First-principles data

* Sb2GaP3 (R3), on the lattice of In2GaP3: OFR2 D(E) averaged from about 0.4 eV below to about 0.4 eV above E<sub>F</sub> 0.430 states/eV per atom
* TiNb<sub>3</sub>Ru (No. 160): DFT-PBEsol D(E) averaged from about 0.4 eV below to about 0.4 eV above E<sub>F</sub> 0.902 states/eV per atom, G<sub>H</sub> 54.67 GPa, E<sub>Hill</sub> 150.1 GPa, highest zone-center phonon frequency of the computed cell 264.4 cm^-1, enthalpy of mixing ΔH<sub>mix</sub> from the R-3m end members Ti<sub>4</sub>Ru and Nb<sub>4</sub>Ru 23.43 meV atom⁻¹, VRH Poisson's ratio 0.373
* ZrTi<sub>3</sub>Mo<sub>6</sub>Cr<sub>2</sub> (No. 160): BEEF-vdW D(E) averaged from about 0.4 eV below to about 0.4 eV above E<sub>F</sub> 0.749 states/eV per atom
* BaCu<sub>3</sub>O<sub>4</sub> (No. 65): LDA+U D(E) averaged from about 0.4 eV below to about 0.4 eV above E<sub>F</sub> 0.344 states/eV per atom, largest atomic spin magnetic moment 0.007 Bohr magnetons
* LiRh<sub>2</sub>Ge (No. 71): DFT (LDA) D(E) averaged from about 0.4 eV below to about 0.4 eV above E<sub>F</sub> 0.273 states/eV per atom
* ReSSe (No. 156): TASK D(E) averaged from about 0.4 eV below to about 0.4 eV above E<sub>F</sub> 0.786 states/eV per atom
* SrIrZnCd (No. 8): DFT-PBEsol D(E) averaged from about 0.4 eV below to about 0.4 eV above E<sub>F</sub> 0.503 states/eV per atom, highest zone-center phonon frequency of the computed cell 211.4 cm^-1, enthalpy of mixing ΔH<sub>mix</sub> from the R3m end members SrIrZn<sub>2</sub> and SrIrCd<sub>2</sub> 60.41 meV atom⁻¹
* SrAu<sub>2</sub>AgZn<sub>2</sub> (No. 12): HISS D(E) averaged from about 0.4 eV below to about 0.4 eV above E<sub>F</sub> 0.302 states/eV per atom
* In<sub>3</sub>Al<sub>2</sub>SbTe<sub>6</sub> (No. 12): DFT-r2SCAN D(E) averaged from about 0.4 eV below to about 0.4 eV above E<sub>F</sub> 0.232 states/eV per atom
* Y<sub>3</sub>BiO (No. 221): MS-B86bl D(E) averaged from about 0.4 eV below to about 0.4 eV above E<sub>F</sub> 0.989 states/eV per atom
* CdSiAsN (No. 24): DFT-HSE06 D(E) averaged from about 0.4 eV below to about 0.4 eV above E<sub>F</sub> 0.028 states/eV per atom
* ZrIr<sub>2</sub>Ga (No. 139): DFT-HSE06 D(E) averaged from about 0.4 eV below to about 0.4 eV above E<sub>F</sub> 0.189 states/eV per atom, highest zone-center phonon frequency of the computed cell 279.2 cm^-1
* FeNi<sub>2</sub>Te<sub>3</sub> (No. 167): DFT-r2SCAN D(E) averaged from about 0.4 eV below to about 0.4 eV above E<sub>F</sub> 0.761 states/eV per atom, spin polarization near E<sub>F</sub> -17.55 %, highest zone-center phonon frequency of the computed cell 183.2 cm^-1, largest atomic spin magnetic moment 2.980 Bohr magnetons, enthalpy of mixing ΔH<sub>mix</sub> from the P63/mmc end members FeTe and NiTe 15.79 meV atom⁻¹
* Y<sub>2</sub>Cu<sub>2</sub>Sn (No. 10): DFT-HSE06 D(E) averaged from about 0.4 eV below to about 0.4 eV above E<sub>F</sub> 0.552 states/eV per atom
* Ga<sub>4</sub>NAs<sub>3</sub> (No. 8): r2SCAN+D4 D(E) averaged from about 0.4 eV below to about 0.4 eV above E<sub>F</sub> 0.049 states/eV per atom
* Cd<sub>5</sub>HgO<sub>6</sub> (No. 12): DFT-PBEsol (remark: doubtful) D(E) averaged from about 0.4 eV below to about 0.4 eV above E<sub>F</sub> 0.284 states/eV per atom
* SrMgPdGe<sub>2</sub> (No. 22): mBEEF D(E) averaged from about 0.4 eV below to about 0.4 eV above E<sub>F</sub> 0.376 states/eV per atom
* Ag<sub>4</sub>O<sub>3</sub> (No. 141): DFT (LDA) D(E) averaged from about 0.4 eV below to about 0.4 eV above E<sub>F</sub> 0.428 states/eV per atom
* SrCu<sub>2</sub>O<sub>3</sub> (No. 65), at 10 GPa: DFT-PBEsol D(E) averaged from about 0.4 eV below to about 0.4 eV above E<sub>F</sub> 0.294 states/eV per atom, highest zone-center phonon frequency of the computed cell 653.7 cm^-1
* Y4HfZrN6 (C2/m), -1.2% biaxial strain in the (001) plane: DFT-r2SCAN D(E) averaged from about 0.4 eV below to about 0.4 eV above E<sub>F</sub> 0.183 states/eV per atom, strain energy E<sub>s</sub> 5.465 meV atom⁻¹, average in-plane stress (tensile positive) -5.503 GPa
* Sc<sub>6</sub>As<sub>2</sub>PS<sub>3</sub> (No. 12): DFT-r2SCAN D(E) averaged from about 0.4 eV below to about 0.4 eV above E<sub>F</sub> 0.390 states/eV per atom, highest zone-center phonon frequency of the computed cell 337.8 cm^-1, enthalpy of mixing ΔH<sub>mix</sub> from the R-3m end members Sc<sub>2</sub>AsS and Sc<sub>2</sub>PS 1.248 meV atom⁻¹
* TiCuAg (No. 194): DFT-HSE06 D(E) averaged from about 0.4 eV below to about 0.4 eV above E<sub>F</sub> 0.602 states/eV per atom, G<sub>H</sub> 44.87 GPa, E<sub>Hill</sub> 120.1 GPa, highest zone-center phonon frequency of the computed cell 218.6 cm^-1, enthalpy of mixing ΔH<sub>mix</sub> from the P6/mmm end members TiCu<sub>2</sub> and TiAg<sub>2</sub> 19.08 meV atom⁻¹, VRH Poisson's ratio 0.339
* Sc<sub>2</sub>Ag<sub>3</sub> (No. 139): r2SCAN+D3(BJ)-ATM+SOC D(E) averaged from about 0.4 eV below to about 0.4 eV above E<sub>F</sub> 0.627 states/eV per atom
* Si<sub>5</sub>C (No. 187): AM05 D(E) averaged from about 0.4 eV below to about 0.4 eV above E<sub>F</sub> 0.137 states/eV per atom